Calculated properties

When AlTe2Br4 (I4/mmm) is calculated with r²SCAN+rVV10, the volume per atom is 36 Å³ per atom. When a monoclinic hafnium oxide (11-1)/lanthanum oxyorthosilicate (010) junction is calculated with r²SCAN+rVV10 with HSE06 band edges, the hole barrier from the film into the substrate is 0.181 eV and the electron barrier from the substrate into the film is -0.396 eV. We ran r²SCAN+rVV10 on In6BeF8 (F-43m) and found that its calculated minimum vertical gap between the valence and conduction bands is 1.39 eV. When Fm-3m Al(110) on I-4 BAsO4(100) is calculated with r²SCAN+rVV10, the shortest distance across the interface is 1.74 Å and the dipole-induced potential shift at the interface is -1.10 eV. When platinum on a gallium phosphide (110) substrate is calculated with r2SCAN, the energy per unit interface area is -0.852 J m⁻². We ran r²SCAN+rVV10 with HSE06 band edges on a bilayer with tin disulfide on top of tungsten diselenide and found that its electron barrier from the bottom layer into the top layer is -1.35 eV. When a rubidium tetrafluoroaluminate (001)/GeAsSe(001) junction is calculated with r²SCAN+rVV10 with HSE06 band edges, the hole barrier from the film into the substrate is -1.45 eV and the electron barrier from the substrate into the film is 5.94 eV. We ran r²SCAN+rVV10 on Cu2ZnSiTe4(001) with a titanium carbide (100) overlayer (remark: this method failed a lab check: work of separation) and found that its work of separation W_sep is 1.02 J m⁻².